Calculated properties

In1 Na1 Sn2 (space group P2₁2₁2₁) by HSE06 → theoretical band-gap energy 0.50 eV
Br2 Te2 Th1(001) surface (space group C2/m) by HSE06, as a correction to r2SCAN+rVV10 → ionization energy (HSE06) 5.45 eV, HSE06 electron affinity of the most stable surface 4.88 eV
Al1 Ca1 Mg11(041) surface (space group C2/m) by r2SCAN → E_vac − EF 3.72 eV
B1 C15 V64 (space group I4̄m2), no spin by r2SCAN → heat of formation -0.24 eV atom⁻¹
La32 N31 Te1 (space group Pm3̄m) by r2SCAN → theoretical band-gap energy 0.00 eV
Au4 Rh1 (space group I4/m) by r2SCAN+rVV10 → modulus of rigidity (G) 39 GPa, Young modulus 110 GPa
Al1 As1 S1 Zn1(112̄0) surface (space group R3m) by r2SCAN → ionisation energy 5.74 eV
Cd1 In2 Pd2(112̄0) surface (space group P3̄m1) by r2SCAN (remark: on (11−20), with the saddle 0.02 eV below the gas) → energy barrier for dissociating gaseous H₂S on the surface (r²SCAN) 0.00 eV